| Compound | Space group | System | Functional | Remark | Result |
|---|---|---|---|---|---|
| CoNiSi2 (cobalt nickel silicide) | Pmm2 | (1 1 0) slab, d_slab = 8.6 Å | GGA-PBEsol | - | average nearest-neighbour interatomic distance 2.287 Å; slab thickness between the outermost nuclei 6.638 Å; minimum interatomic distance 2.223 Å |
| Al2Co3GeO8 | Imm2 | - | WC | doubtful | electronic density of states near the Fermi level (within about 0.4 eV) 0.416 states/eV per atom; spin polarization near the Fermi level -2.00 % |
| Cs2PdC2 (cesium palladium carbide) | P-3m1 | gallium substitutional on carbon (Ga_C), 1 out of 12 | r2SCAN meta-GGA | - | cell length a 5.805 Å; c-axis lattice parameter 5.273 Å; avg. dopant–NN distance 1.864 Å; change in average atomic volume 4.289 % |
| Sr2ZnN2 (strontium zinc nitride) | I4/mmm | bismuth substitutional on strontium (Bi_Sr), 1 out of 10 | r2SCAN meta-GGA | - | cell length a 3.822 Å; c-axis lattice parameter 12.95 Å; doped-site bond distance d_avg, averaged over the 5 nearest neighbours 2.749 Å; change in average atomic volume -0.819 % |
| CSi3 | R3m | - | DFT-LDA | doubtful: it includes the strain energy of another functional's geometry | formation enthalpy 0.28 eV atom⁻¹ |
| ordered Zr0.5Ti0.5B2 | Immm | - | GGA-PBEsol | - | electronic density of states near the Fermi level (within about 0.4 eV) 0.122 states/eV per atom |
| CGeSi2 | P63mc | (10-10) slab, d_slab = 11.8 Å | GGA-PBEsol | - | E_vac − E_F 5.01 eV |
| MoCoSi (molybdenum cobalt silicide) | F-43m | - | GGA-PBEsol | - | cell length a 5.497 Å; theoretical density 7.317 g/cc; average nearest-neighbour interatomic distance 2.380 Å; minimum interatomic distance 2.380 Å |
| CoB4 (cobalt boride) | Pnnm | - | SevenNet-0 (machine-learned potential) | - | bulk modulus B 209 GPa |
| FeCo3 | C2/c | - | MACE-MPA-0 (machine-learned potential) | - | bulk modulus B 160 GPa |
| In4NSb3 | P-4m2 | cadmium substitutional on indium (Cd_In) (next to 2 N), x_Cd = 6.25% | revPBE | - | electronic density of states near the Fermi level (within about 0.4 eV) 0.245 states/eV per atom |
| ordered Sn0.25Ge0.75 | R3m | boron substitutional on germanium (B_Ge) (next to 1 Ge and 3 Sn), 1 out of 21 | PBE+D3(BJ) | doubtful: it includes the strain energy of another functional's geometry | ΔE_sub 0.80 eV |